Q: What does r²SCAN ΔSCF on r²SCAN+rVV10 geometries give for a surface W atom (bonded to 10 W, and to Hf of the adsorbate; level with the adsorbate-free surface's top heavy atom) beside intact adsorbed HfCl4 on clean W(110) (adsorbed at a surface density of 0.88 × 10¹⁴ per cm²) (remark: its lab check passed, but had no case like this)?
A: The binding energy Eb of the tungsten 4f7/2 level with respect to the Fermi energy after calibration to one experimental line is 30.80 eV, the ΔBE(W 4f7/2) vs. the substrate peak is -0.59 eV, the W 4f7/2 XPS shift due to initial-state effects, measured from the substrate's own peak is -0.52 eV and the relaxation contribution to the W 4f7/2 chemical shift with respect to the substrate peak is -0.07 eV.